1. RuCo2Ni2Al5 in Amm2, (010)-oriented surface, 8.0 Å film: r²SCAN (remark: doubtful: it includes the strain energy of another functional's geometry) specific surface energy 2.22 J/m^2
2. HfCu4Zn4 in I4/mmm, (100)-oriented surface, 8.4 Å film: r²SCAN specific surface energy 1.57 J/m^2
3. SrMgZn2 in R-3m, (11-20)-oriented surface, 6.9 Å film: MACE-MPA-0 (machine-learned potential) specific surface energy 0.62 J/m^2
4. FeRh2Pt in I-4m2, (100) surface, 3.8 Å film: r²SCAN specific surface energy 2.33 J/m^2